Simulation summary

ωB97X-D3(BJ) run on gaseous AsH(NEtMe)2⁺, doublet, cation of: bis(ethylmethylamino)arsine finished: net atomic charge of arsenic in the Hirshfeld scheme = 0.39 e, Hirshfeld charge of the monatomic H ligand on the As center = 0.02 e, least positive Hirshfeld charge on one ethylmethylamido ligand = 0.12 e, most positive Hirshfeld charge on one ethylmethylamido ligand = 0.48 e, net Hirshfeld spin population at the As site = 0.10, spin population (Hirshfeld) of the terminal hydrogen attached to the central arsenic = 0.03